First-principles data

- Cl-decorated Si dangling-bond defect (two Si-Si back bonds, one Si-O back bond) close to the Si(001)-HfSiO₄ interface, 0.7 Å into the Si from interface 1, the upper (001) face of Si against HfSiO4: HSE06 hybrid DFT (remark: one site in one model; shallow levels aren't counted; a lower structure may be missing) stable charge across the gap of Si 0.00 e
- P_Si close to the Si₄O₅N₂–Si(001) interface, 3.5 Å into the Si from interface 1: r2SCAN meta-GGA (remark: one site in one model; shallow levels aren't counted) stable charge across the gap of Si 1 e
- near-interfacial nitrogen vacancy in the Si₃N₄/Si(001) system, 0.3 Å into the amorphous Si3N4 from interface 1: HSE06 hybrid DFT (remark: one site in one model; shallow levels aren't counted; the defect moves or rebonds away from this site) stable charge across the gap of Si 1 e
- O vacancy with added H and OH near the interface of SiO2 on Si(001) (model 3), 0.4 Å into the amorphous SiO2 from interface 1: r2SCAN meta-GGA (remark: one site in one model; shallow levels aren't counted; a lower structure may be missing; its depth differs with its charge) stable charge across the gap of Si 0.00 e
- near-interface H interstitial in Si₂N₂O/Si(001), 4.5 Å into the amorphous Si2N2O from interface 2, bonded to 1 N at charge +1, bonded to 1 N at charge -1: TASK (remark: one site in one model; shallow levels aren't counted; its depth differs with its charge) stable charge across the gap of Si 1 e